First-principles data

Boltzmann equation in r2SCAN gives LiAlH₄ (space group Cmmm, No. 65) (temperature: 300) a mean phonon Γ/ω at 300 K (r2SCAN BTE) of 8.2 %.
Boltzmann equation in r2SCAN gives LiLuS₂ (space group R-3m, No. 166) (temperature: 300) a mean phonon Γ/ω at 300 K (r2SCAN BTE) of 8.4 %.
Boltzmann equation in r2SCAN predicts that LiRhO₂ (space group Fd-3m, No. 227) (temperature: 300) has a mean phonon Γ/ω at 300 K (r2SCAN BTE) of 8.5 %.
Boltzmann equation in r2SCAN predicts that Ba₈Zr₃O₁₄ (space group P2/c, No. 13) (temperature: 300) has a mean phonon Γ/ω at 300 K (r2SCAN BTE) of 7.5 % and an off-diagonal fraction κ_OD/κ_L at 300 K (BTE, r2SCAN) of 44 %.
Boltzmann equation in r2SCAN gives Cd₄Al₆O₁₂S (space group I-43m, No. 217) (temperature: 300) a mean phonon Γ/ω at 300 K (r2SCAN BTE) of 1.2 %.